First-principles data

Task: estimate the HSE06 result for a complex of a Lu substitutional on Hf and an Al substitutional on Hf (Lu_Hf–Al_Hf) in monoclinic HfO2 (charge -1, spin 1/2, about C1 symmetry, nucleus: Hf with 7 O at 2.02 to 2.30 Å, 2.14 Å from the atom with the most spin) (remark: this charge is never the stable one; the isotropic part lacks core polarization).
Answer: ¹⁷⁷Hf A-tensor eigenvalue of smallest magnitude -21.6 MHz, ¹⁷⁷Hf HFC principal value A_ii (second largest in magnitude) -23.7 MHz and ¹⁷⁷Hf principal hyperfine coupling constant (largest in magnitude) -24.9 MHz

Q: What does HSE06 give for a complex of a W substitutional on Hf and a Si substitutional on Hf (W_Hf–Si_Hf) in ordered Hf0.5Zr0.5O2 (#7) (polar orthorhombic phase, Hf and Zr in alternate (001) planes, charge 0, spin 1, about C1 symmetry, nucleus: Hf with 7 O at 2.03 to 2.30 Å, 3.74 Å from the atom with the most spin) (remark: hardly checked against measurements for such a metal; the isotropic part lacks core polarization)?
A: The ¹⁷⁷Hf A-tensor eigenvalue of smallest magnitude is 2.84 MHz, the ¹⁷⁷Hf HFC principal value A_ii (second largest in magnitude) is 3.22 MHz and the ¹⁷⁷Hf principal hyperfine coupling constant (largest in magnitude) is 3.86 MHz.